Within DD-RSH-CAM, RbLiGeF₆ in #149 (+2.4% shear strain between [0001] and [1-100]) is found to have a calculated energy gap of 13.97 eV.
Within PBEsol+SOC, CaRu2P2 in I4/mmm (on the lattice of CaCo2P2) is found to have a mean density of states in a window of roughly ±0.2 eV centred on E_F of 0.360 states/eV per atom.
Within MN15, MgAl₂GeN₄ in #121 (+3% biaxial strain in the (100) plane) is found to have a calculated minimum vertical band gap of 6.050 eV.
Within SevenNet-0+D3(BJ) (machine-learned potential), ordered Hg₀.₂₅Mg₀.₇₅Te in #38 is found to have a V/N of 33.6 Å3/atom.
Within HSE06, Y₂NBi in #129 (-2% biaxial strain in the (110) plane) (remark: without LO-TO splitting) is found to have a top zone-centre optical mode of 525 cm⁻¹.
FeSi in #221 was studied in MS0, where its mean density of states in a window of roughly ±0.2 eV centred on E_F equals 0.083 states/eV per atom.
Al2PSb in R3m (on the lattice of Ga2PSb) was studied in WC, where its calculated minimum vertical band gap equals 0.508 eV.
Zn₃Se₂S in #36 was studied in SOGGA11, where its calculated energy gap equals 1.99 eV.
Within r2SCAN, Zn₃Si₅ in #166 is found to have a ρ_calc of 4.382 g/cm3, an average nearest-neighbor distance of 2.559 Å, an a of 6.511 Å, a c-axis length of 10.42 Å and a mean distance between the silicon site and the 6 closest atoms of 2.559 Å.
Within r2SCAN+rVV10, Ge₂As₂Te₅ in #164 (-2.4% biaxial strain in the (10-10) plane, other dimensions held) is found to have a strain energy E_s of 10.69 meV/atom and an average in-plane stress (tensile positive) of -2.830 GPa.
Cs₄KNaAt₆ in #12 was studied in PBEsol, where its G_VRH equals 4.41 GPa, its polycrystalline Young's modulus (Hill) equals 11.55 GPa, its max. Γ phonon freq. (computed cell) equals 111.9 cm⁻¹, its energy of mixing ΔE_mix (reference states: Cs₂KAt₃ and Cs₂NaAt₃, both in space group P-3m1) equals 1.769 meV/atom, its Hill-averaged Poisson ratio equals 0.310 and its polycrystalline longitudinal sound velocity equals 1.811 km/s.
ordered Hf₁.₅Zr₀.₅NS in #156 (on the lattice of Hf3ZrC2S2) was studied in PBEsol, where its ab-plane electron-phonon resistivity at 300 K equals 22.10 μΩ·cm, its phonon-limited electrical resistivity ρ_c at 300 K equals 53.93 μΩ·cm, its λ_e-ph equals 0.643 and its conduction-electron mean free path at 300 K equals 4.549 nm.